- palladium silicide (10-10) surface (P-62m, no. 189), 11.2 Å film: PBEsol mean NN distance 2.411 Å, distance between the top and bottom atomic planes of the slab 9.627 Å, minimum interatomic distance 2.352 Å
- Zr2RuC (P6_3/mmc, no. 194), neutral Ru self-interstitial, 32-atom cell, from the pure elements: WC (remark: doubtful: it includes the strain energy of another functional's geometry) defect formation enthalpy ΔH_f 0.70 eV
- hexagonal chromium disilicide (0001) surface, 8.4 Å film: r2SCAN specific surface energy 2.01 J/m2
- InGaPSb (11-20) surface (P3m1, no. 156), 6.3 Å film: PBEsol specific surface energy 0.55 J/m2
- TiSi2O6 (C2, no. 5): rigid-ion Morse (force field) maximum zone-centre vibrational frequency of the computational cell 1034 cm^-1, mixing energy relative to SiO2 and TiO2 in the P3121 structure 15.05 meV/atom
- VMnC (I-4m2, no. 119): MACE-MPA-0 (machine-learned potential) average volume per atom 10.4 A^3/atom
- TiSiC2 (11-20) surface (R3m, no. 160), 4.8 Å film: PBEsol mean NN distance 1.875 Å, distance between the top and bottom atomic planes of the slab 3.333 Å, minimum interatomic distance 1.804 Å
- beta-RuP4 (P-1), neutral P vacancy (site 6 of 6), 30-atom cell: PW91 calculated largest energy gap near the Fermi level 0.226 eV, calculated energy gap between occupied and unoccupied states 0.000 eV [experiment: undoped RuP4 (h, triclinic, P-1): band gap 0.64 eV (powder, 400 to 550 K, thermal gap, twice the resistivity activation energy, resistivity vs temperature)]